First-principles data

formula	symmetry	case	method	remark	phonon thermal conductivity in the direction of highest conductivity at 300 K from HSE06 Boltzmann transport calculations [W/(m K)]	isotropic average of κl at 300 K in the absence of isotopic disorder (HSE06 Boltzmann transport calculation) [W/(m K)]	lattice thermal conductivity along the a axis at 300 K from the Boltzmann transport equation with HSE06 [W/(m K)]	HSE06 phonon thermal conductivity in the b direction at 300 K from Boltzmann transport theory [W/(m K)]	lattice thermal cond. κ_latt ∥ c (T = 300 K, HSE06, Boltzmann eq.) [W/(m K)]
Na6Ni3Si34	R-3m	temperature: 300	HSE06 hybrid DFT	without scattering by electrons; metallic, and in good metals electrons carry most of the heat; the lattice part leaves out scattering by electrons, so may be too high	6.04	6.05	6.04	6.04	5.89